Calculations on interstitial Zn in C (Fd-3m) (charge -1, 1 unpaired electron) with DFT (PBEsol) (remark: from a small supercell, whose images affect the defect strongly) yield an on-site force constant of Zn (softest direction) of 31.9 eV/Å², an on-site force constant of Zn (intermediate direction) of 37.1 eV/Å² and an on-site force constant of Zn (stiffest direction) of 51.2 eV/Å².
With DFT (PBEsol), we obtain for interstitial Zn in zinc-blende GeSi (F-43m) (ordered model, neutral) (remark: from a small supercell, whose images affect the defect strongly) an on-site force constant of Zn (in any direction) of 5.5 eV/Å².
Calculations on interstitial zinc (Zn<sub>i</sub>) in 3C-silicon carbide (net charge +2 e) with DFT (PBEsol) yield an on-site force constant of Zn (in any direction) of 20.3 eV/Å².
Calculations on Zn on B's site in BN (F-43m) (charge +1, 2 unpaired electrons) with HSE06 hybrid DFT (remark: rough, as its spin state depends on the k-points) yield an on-site force constant of Zn (softest direction) of 22.6 eV/Å², an on-site force constant of Zn (intermediate direction) of 22.6 eV/Å² and an on-site force constant of Zn (stiffest direction) of 33.1 eV/Å².